First-principles data

Crystal; Case; Functional; Remark; Result
a-HfO2/a-InGa3Zn2O8 interface with a nearby oxygen vacancy; at a depth of 2.5 Å in amorphous InGa3Zn2O8 from interface 1; HISS; "one site in one model; one charge is only metastable; the glass itself may hold the carrier; includes a wider rearrangement of the stack; a lower structure may be missing; the same calculation in HSE06 missed its lab check"; transition level above valence band of amorphous InGa3Zn2O8 (+2/+1) 3.94 eV
a-Al2O3/a-InGa3Zn2O8 interface with a nearby oxygen vacancy; distance to interface 2 = 2.8 Å, in a-InGa3Zn2O8, nearest neighbors 3 × Ga, 1 × Zn; r²SCAN; "one site in one model; one charge is only metastable; the glass itself may hold the carrier; a lower structure may be missing; the same calculation in HSE06 missed its lab check"; transition level above valence band of amorphous InGa3Zn2O8 (+2/0) 2.26 eV